Computed values

According to RPBE, Pd4ZnSi(111) surface (#62) has a surface energy of 1.13 J/m2.
According to DFT (r2SCAN), Tc3Fe13(101) surface (#38) has a surface energy of 2.74 J/m2.
At the DFT (r2SCAN) level, the (010) surface of CdGa4Sb4Se (Imm2) shows a surface energy of 0.39 J/m2.
According to DFT (r2SCAN), Mg3Cu3Ga8(123) surface (#71) has a surface energy of 0.87 J/m2.
At the r2SCAN+rVV10 level, ordered Cd0.2Zn0.8Se(100) surface (#119) shows a surface energy of 0.53 J/m2.
According to DFT (r2SCAN), the (100) surface of half-Heusler YNiBi (F-43m) (no spin) (remark: may be polar) has a surface energy of 1.21 J/m2.
According to DFT (r2SCAN), Zr3Pt4(3-2-12) surface (#148) has a surface energy of 1.73 J/m2.
At the r2SCAN+rVV10 level, GeVTe6(10-1) surface (#12) shows a surface energy of 0.25 J/m2.